Simulation summary

When Cr3Si-type Nb$_{3}$Sb is calculated with HSE06 (remark: doubtful: it includes the strain energy of another functional's geometry), the formation energy per atom is -0.5 eV atom⁻¹. We ran PBEsol on BiSbTe2Se2 (Cm) (1 + 1 superlattice) and found that its formation energy per atom is -0.2 eV atom⁻¹. When ordered CaRhSi$_{0.5}$Ge$_{0.5}$N (P2$_{1}$/m) (2 + 2 superlattice) is calculated with PET-OMat-S (machine-learned potential), the formation energy per atom is -0.9 eV atom⁻¹. When Sn4AgCuZrHf (#6) (m/n superlattice, m = 2, n = 2) is calculated with PBEsol, the formation energy per atom is -0.3 eV atom⁻¹. When BaSrAt4 (P-3m1) (2 + 2 superlattice) is calculated with PET-MAD-S 1.6+D3(BJ) (machine-learned potential), the formation energy per atom is -1.8 eV atom⁻¹. When Pb$_{2}$AgMgLa$_{4}$ (P4/nmm) (2 + 2 superlattice) is calculated with PBEsol, the formation energy per atom is -0.4 eV atom⁻¹. We ran mBEEF on MoAs2 (C2/m) (remark: doubtful: it includes the strain energy of another functional's geometry) and found that its formation energy per atom is -0.3 eV atom⁻¹. When RbO (Cmce) is calculated with PBEsol, the formation energy per atom is -1.1 eV atom⁻¹. In experiments on Rb2O2 (Immm), the formation enthalpy is -478.66 kJ/mol, or -1.2402 eV/atom (298 K).